{"formula": "RhCl(CO)2 on the (111) surface of rhodium precovered with 4.0 NH species per nm²", "case": "1.01 nm² cell", "xc": "rev-vdW-DF2", "shortest Rh-Rh bond length at the adsorbate/surface interface [Å]": 2.55, "d_min(C–Rh), adsorbate C to surface Rh [Å]": 1.95, "d_min(Cl–Rh), adsorbate Cl to surface Rh [Å]": 2.48, "maximum Rh-C bond length within the adsorbate [Å]": 2.00, "maximum C-O bond length within the adsorbate [Å]": 1.19, "Rh–Cl bond distance in the adsorbate [Å]": 2.44}